Computed values

formula, symmetry, system, functional, remark, result
gaseous thd, -, "name: the neutral radical of the 2,2,6,6-tetramethyl-3,5-heptanedionato ligand", ωB97X-D3(BJ), -, least positive Hirshfeld charge on one CH3 group 0.01 e; most positive Hirshfeld charge on one CH3 group 0.02 e; least positive Hirshfeld charge on one C atom that bears no H -0.01 e; most positive Hirshfeld charge on one C atom that bears no H 0.15 e; least positive Hirshfeld charge on one O atom -0.23 e; most positive Hirshfeld charge on one O atom -0.22 e
a-SiO2 (4.1 OH/nm²), -, "reaction O-H* + ZrCl4 → O-ZrCl3* + HCl at a full inhibitor layer of (dimethylamino)trimethylsilane (bound by SiMe3(NMe2) + H* → SiC3H9* + C2H7N; 2.8 per nm²), less one molecule per cell,, 1.45 nm² supercell, gas pressure 10 Pa", transition-state theory on r2SCAN+rVV10, not checked against measurements; one patch of a glass that a learned potential made; the slab has a lower form; with estimated vibrations, Arrhenius activation energy of the reaction from the adsorbed state (250 °C) 0.68 eV; log10 of the prefactor of the reaction from the adsorbed state in s⁻¹ (250 °C) 13.1; log10 of the rate constant of the reaction from the adsorbed state in s⁻¹ (250 °C) 6.5; log10 of the reverse rate constant in s⁻¹ (250 °C) 10.8; Arrhenius activation energy of desorption of the gaseous product (250 °C) 0.43 eV; log10 of the prefactor of desorption of the gaseous product in s⁻¹ (250 °C) 15.6
zinc-blende Si0.5Ge0.5, -, "interstitial Zn atom, chemically ordered alloy, total spin moment of 1 μ_B in the +1 charge state and 0 μ_B in the 0 charge state", DD-r2SCAN, -, transition level above valence band (+1/0) 0.48 eV; transition level below conduction band (+1/0) 0.62 eV
Al3Ti, I4/mmm, "(103) surface, outer planes as cut: Ti/Al/Al/Al at depths of 0.0/0.6/1.1/1.7 Å, axes: 3.8 × 3.8 × 8.6 Å", rev-vdW-DF2, not checked against measurements, work function 3.54 eV
3-atom Mo cluster on bare bixbyite In2O3(111), -, "most stable structure found, including reactions with the surface", rev-vdW-DF2, "the same calculation in r2SCAN+rVV10 missed its lab check; it reacts with the surface, and a lower structure may well be missing", binding energy per atom against isolated adatoms (positive if bound) -0.31 eV; energy per atom relative to the bulk metal 0.78 eV; binding energy per atom against free atoms (positive if bound) 5.98 eV
wurtzite AlN, -, "substitutional Zr on the Al site, ground-state structure at each charge state q", HSE06 hybrid DFT, not checked against measurements, "relaxation volume (charge 0) 9.5 Å³; slope of the formation energy with tensile biaxial strain in the (001) plane (charge 0) -266 meV/%; slope of the formation energy with tensile strain under uniaxial stress along [100] (charge 0, minimum over orientations) -116 meV/%; slope of the formation energy with tensile strain under uniaxial stress along [100] (charge 0, maximum over orientations) -84 meV/%"
a-InGaZnO (In:Ga:Zn = 10:1:1), -, "In atom (neighbours O at 2.04, 2.07, 2.10 and 2.31 Å; H at 1.89 Å; nearest metal In at 3.19 Å; 1.89 Å from the defect) at an O vacancy holding two H (charge 0; as two H on metals; the missing O was bonded to 2 In, 1 Ga and 1 Zn; nearest metals Ga at 2.2 Å, Zn at 2.2 Å, In at 2.2 Å, In at 2.3 Å and In at 3.6 Å)", r2SCAN meta-GGA, "such values missed their lab check, which had only other elements; a learned potential made the glass", quadrupole coupling C_Q of ¹¹⁵In 211 MHz; field-gradient asymmetry η 0.65
SiF4 on hydroxylated α-Al2O3(0001) with 15.3 bridging OH per nm², -, 0.73 intact molecules per nm², r2SCAN+rVV10, a bond of the surface opens, net Bader charge on the adsorbate -0.06 e; vacuum level shift on adsorption 1.09 eV
Ti solutes at the symmetric Σ11 (113)[1-10] tilt boundary in fcc Cu, -, "sitting substitutionally on Cu positions, solute excess counted as 4.72 solute atoms per nm²", PBEsol + Landauer transport, the same calculation in r2SCAN missed its lab check on pure metals' clean boundaries; may not be converged, specific resistance added to the clean boundary's 0.691 fΩ m²; specific resistance 0.756 fΩ m²; mean electron reflection probability 46.2 %; Landauer conductance per area 0.6114 ×10¹⁵ S/m²
KCu4Sb2, R-3m, r2SCAN structure, DFT (PBEsol), -, "product ρλ of resistivity and mean free path (constant mean free path, along a) 14.8 ×10⁻¹⁶ Ω m²; product ρλ of resistivity and mean free path (constant mean free path, along c) 1650 ×10⁻¹⁶ Ω m²; product ρλ of resistivity and mean free path (constant mean free path, from the conductivity's mean over directions) 22.1 ×10⁻¹⁶ Ω m²"
cleavage of the Nb–O bond by aqueous F⁻ in the NbO(OH)2-ONbO(OH)2 cluster model of Nb2O5, -, "explicit solvation by 3 further H2O, 1 mol dm⁻³ etchant, mechanism in which the metal first coordinates the new ligand", ωB97M-V/SMD//B3LYP-D4, "this method missed its lab check; includes the metal's uptake of water; the metal may hold too few waters; forms with a further bridge, which can be much lower, were left out", electronic energy of the reactant complex relative to the separated reactants -83.5 kJ/mol; electronic energy of the first transition state relative to the separated reactants (Nb-F forms) -81.6 kJ/mol; electronic energy of the intermediate relative to the separated reactants (with the bond whole and a new group other than water on the metal) -125.9 kJ/mol; electronic energy of the second transition state relative to the separated reactants (Nb-O breaks) -77.9 kJ/mol; electronic energy of the product complex relative to the separated reactants -85.4 kJ/mol
the gas-phase ion-pair formation e⁻ + InH2(SiMe3) → InH(SiMe3)⁺ + H⁻ + e⁻, -, -, CCSD(T)//ωB97X-D3(BJ), not checked against measurements, thermochemical threshold energy at 0 K 7.96 eV
"t-ZrO2 (110) slab in vacuum (P42/nmc, 8 cation layers)", -, "each surface loses 2 O per 26 Å² cell and gains 2 F per O lost, hkl referred to a 3.6 × 3.6 × 5.2 Å cell", r2SCAN+rVV10, not checked against measurements; it may have no barrier to the lower form; only metastable, "mean bond length in cation layer 1 (counted from the surface, mean of both faces) 2.099 Å; mean bond length in cation layer 2 (counted from the surface, mean of both faces) 2.135 Å; mean bond length in cation layer 3 (counted from the surface, mean of both faces) 2.144 Å; mean bond length in cation layer 4 (counted from the surface, mean of both faces) 2.159 Å"
amorphous InGaZnO4 generated with a cooling rate of 270 K/ps, -, "O atom (bonded to 4 In at 2.07 to 2.28 Å), defect-free, melt-quenched sample 7", r2SCAN meta-GGA, such values missed their lab check; a learned potential made the glass, quadrupole coupling C_Q of ¹⁷O 2.71 MHz; field-gradient asymmetry η 0.70
cubic TaN, #225, "shear plane (110), shear direction [1-10], remaining stresses zero", DFT (PBEsol), "in r2SCAN the structure is unstable, or nearly so, even before it's strained", true shear stress (at 17.5% shear strain) 24.4 GPa; true shear stress (at 19.2% shear strain) 23.9 GPa; true shear stress (at 21% shear strain) 22.8 GPa
gas-phase dissociative electron attachment e⁻ + Mg(SMe)2 → Mg(SMe) + SMe⁻, -, -, r2SCAN-D4//ωB97X-D3(BJ), not checked against measurements, thermochemical threshold energy at 0 K 1.34 eV